Simulation summary

amorphous InGaZnO₄, O atom (bonded to 1 In, 1 Ga and 1 Zn; 2.93 Å from the defect) at an O vacancy (charge 0; the missing O was bonded to 3 In and 1 Zn; nearest metals In at 1.3 Å, In at 2.1 Å, Zn at 2.2 Å, In at 2.9 Å and Ga at 3.0 Å) | r2SCAN (remark: such values missed their lab check; a learned potential made the glass) | ¹⁷O quadrupolar coupling constant C_Q 4.87 MHz | quadrupole asymmetry parameter η 0.81